First-principles data

polar o-ZrO₂ co-doped on the cation sublattice with Zn (6.25%) and Mo (6.25%), fully relaxed, single Zr₂₈Zn₂Mo₂O₆₄ SQS | DFT (LDA) (remark: not checked against measurements) | a lattice parameter: 5.202 Å | b-axis lattice parameter: 4.992 Å | lattice constant c: 5.018 Å
layered hexagonal (held flat) ZnO with Ge on 2.08% of the cation sites and compensating vacancies on 2.08% of the cation sites, stress-free, one quasi-random Zn46GeO48 cell | DFT (r2SCAN) (remark: not checked against measurements) | a lattice parameter: 3.420 Å | lattice constant c: 4.461 Å
8-formula-unit SrZrO₃ perovskite supercell with 1 Si substituted for Zr, stress-free R-3 crystal, a ≤ b ≤ c along the pseudocubic cell edges | DFT (PBEsol) (remark: not checked against measurements) | unit cell parameter a: 4.038 Å | unit cell parameter b: 4.038 Å | lattice parameter c: 4.038 Å | V per formula unit: 65.83 Å^3 | mean interoctahedral B–X–B bond angle: 160.0 degrees
layered hexagonal (held flat) ZnO with La on 12.5% of the cation sites and compensating vacancies on 6.25% of the cation sites, stress-free, one quasi-random Zn39La6O48 cell | DFT (r2SCAN) (remark: not checked against measurements) | a lattice parameter: 3.458 Å | lattice constant c: 4.680 Å
layered hexagonal (held flat) ZnO with Ca on 25% of the cation sites, clamped to the wurtzite phase's (0001) plane at 0% biaxial strain, one quasi-random Zn36Ca12O48 cell | r2SCAN+rVV10 (remark: not checked against measurements) | a lattice parameter: 3.370 Å | lattice constant c: 4.779 Å
rutile TiO₂ codoped with 1 Er_Ti and 1 Ta_Ti per 16 f.u., minimum-energy configuration among those examined, no residual stress, sp. gr. Cm, rutile parent-cell axes (a ≤ b) | r2SCAN+rVV10 (remark: not checked against measurements; the rutile cell can't hold a distortion that may lower it) | unit cell parameter a: 4.621 Å | unit cell parameter b: 4.621 Å | lattice parameter c: 2.992 Å | V per formula unit: 31.94 Å^3 | largest deviation of α, β or γ from 90°: 0.4 degrees
perovskite CaTiO3 with 1 Ba for Ca and 1 Hf for Ti in 8 formula units, one quasi-random cell, stress-free, space group P1, pseudocubic axes a ≤ b ≤ c | DFT (PBEsol) (remark: not checked against measurements) | unit cell parameter a: 3.839 Å | unit cell parameter b: 3.883 Å | lattice parameter c: 3.887 Å | V per formula unit: 57.96 Å^3